Formula & Symmetry & Case & Method & Remark & Result \\
\hline
gaseous Ga(acac)3⁺ & - & doublet, cation of: tris(acetylacetonato)gallium & ωB97X-D3(BJ) & - & shortest distance from the central gallium atom to a ligand oxygen atom 1.899 Å; longest center-to-ligand Ga–O distance 2.114 Å; smallest O–Ga–O bond angle 82 degrees; largest ∠O–Ga–O 173 degrees \\
gaseous [Ga(OMe)3]2 & - & - & PBE0-D3(BJ) & - & minimum Ga-O distance from the central atom to a ligand 1.777 Å; longest Ga–O coordination distance at the Ga center 1.924 Å; IAO net atomic charge on the central gallium atom 1.23 e; Bader charge of the central Ga atom 1.95 e; through-space distance between the two central atoms 2.919 Å \\
Ga2O3 & C2/m & β-gallia-type structure, axes b < c < a, β = 104°, in shear on (100) along [00-1], other stresses relaxed & DFT (r2SCAN) & - & smallest gallium–oxygen separation at maximum stress between atoms that were neighbours at zero strain 1.82 Å; maximum Ga–O bond length at peak stress (bonds as defined in the unstrained crystal) 2.19 Å \\
gaseous Ga(OAc)⁻ & - & doublet, anion of: (acetato)gallium & ωB97X-D3(BJ) & more diffuse functions might bind the anion more; the ion is at best metastable & shortest distance from the central gallium atom to a ligand oxygen atom 2.263 Å; longest center-to-ligand Ga–O distance 2.395 Å; ∠O–Ga–O 57 degrees \\